Calculated properties

formula; case; functional; remark; result
4H-SiC(0001) surface with each topmost Si atom terminated by one H atom; etch step (*C)3Si• + SF6(g) → (*C)3SiF + SF5(g) (the dangling bond taking F from SF6), computational cell spanning 0.98 nm² in the surface plane; r2SCAN+rVV10; on the hexagonally stacked one of this polytype's two terraces; "E_HOMO − E_vac of the slab before reaction -5.37 eV; lowest unoccupied level of the slab relative to the vacuum level before reaction -3.63 eV; outward dipole moment of the cell at the TS relative to the unreacted surface -0.20 e Å"
α-Al2O3(0001) hydroxylated to 15.3 bridging OH/nm²; "reaction O-H* + (O)2Ta(NMe2)3* → (O)3Ta(NMe2)2* + HNMe2 (later ligand exchange; following O-H* + Ta(NMe2)5 → O-Ta(NMe2)4* + HNMe2 and then O-H* + O-Ta(NMe2)4* → (O)2Ta(NMe2)3* + HNMe2; the grafted Ta is bonded to two O and one OH of the surface), calculated in a cell of 1.37 square nanometers"; r2SCAN+rVV10; -; "E_HOMO − E_vac of the slab before the reaction step -4.57 eV; slab LUMO energy relative to vacuum before the reaction step -1.33 eV; outward dipole moment of the cell at the transition state relative to the unreacted surface 0.28 e Å"